DFT results

formula, space group, theory, result
trigonal MnP9F2, P-3m1, r2SCAN+rVV10, formation enthalpy -0.67 eV per atom
monoclinic Ga2Na2Se3, C2/m, r2SCAN, crystal density 4.14 g/cm3; energy above the lowest-energy combination of other phases -43 meV per atom; cohesive energy (E_coh) 3.22 eV per atom